First-principles data

## Al4Cu3Pt (No. 123)
MACE-MPA-0 (machine-learned potential) results
elastic constant C11: 112.2 GPa
elastic constant C12: 133.5 GPa
elastic constant C13: 118.8 GPa
elastic constant C33: 201.7 GPa
elastic constant C44: 74.55 GPa

## Cu4IrTa (No. 216)
SevenNet-l3i5 (machine-learned potential) results
elastic constant C11: 279.1 GPa
elastic constant C12: 155.8 GPa
elastic constant C44: -56.24 GPa

## ZrNi4S4 (I-42m)
SevenNet-l3i5 (machine-learned potential) results
elastic constant C11: 113.6 GPa
elastic constant C12: 61.81 GPa
elastic constant C13: 85.63 GPa
elastic constant C33: 139.3 GPa
elastic constant C44: -5.98 GPa

## Pd3EuB (No. 221)
PET-OMat-S (machine-learned potential) results
elastic constant C11: 178.2 GPa
elastic constant C12: 85.82 GPa
elastic constant C44: -2.80 GPa

## InSrAs (No. 187)
HSE results
remark: doubtful: the cell is unstable against strain in DFT
elastic constant C11: 18.88 GPa
elastic constant C12: 104.6 GPa
elastic constant C13: 11.69 GPa
elastic constant C33: 50.56 GPa
elastic constant C44: 21.93 GPa

## HgAt (No. 225)
r²SCAN results
remark: doubtful: the cell is unstable against strain in DFT
elastic constant C11: 5.44 GPa
elastic constant C12: 37.27 GPa
elastic constant C44: 3.53 GPa

## UZn2Ge2 (I4/mmm)
SevenNet-0 (machine-learned potential) results
elastic constant C11: 100.4 GPa
elastic constant C12: 74.47 GPa
elastic constant C13: 57.61 GPa
elastic constant C33: 118.6 GPa
elastic constant C44: -16.87 GPa

## AlIr2Ti (No. 225)
rVV10 results
remark: doubtful: the cell is unstable against strain in DFT
elastic constant C11: 51.39 GPa
elastic constant C12: 299.4 GPa
elastic constant C44: 102.5 GPa

## ZnBa2B2O6 (No. 166)
WC results
remark: doubtful: the cell is unstable against strain in DFT
elastic constant C11: 215.2 GPa
elastic constant C12: 151.9 GPa
elastic constant C13: 56.73 GPa
elastic constant C33: 112.0 GPa
elastic constant C44: -4.18 GPa

## CoPdSn6 (R-3)
SevenNet-0 (machine-learned potential) results
remark: doubtful: the cell is unstable against strain in DFT
elastic constant C11: 76.45 GPa
elastic constant C12: 60.44 GPa
elastic constant C13: 54.06 GPa
elastic constant C33: 71.80 GPa
elastic constant C44: 6.21 GPa

## Sc3CoPb3Ge2 (P-62m)
r²SCAN results
remark: doubtful: the cell is unstable against strain in DFT
elastic constant C11: 32.29 GPa
elastic constant C12: 153.9 GPa
elastic constant C13: 43.50 GPa
elastic constant C33: 121.0 GPa
elastic constant C44: -1.29 GPa

## zinc blende PbTe
LDA results
remark: doubtful: the cell is unstable against strain in DFT
elastic constant C11: 30.96 GPa
elastic constant C12: 30.15 GPa
elastic constant C44: -8.12 GPa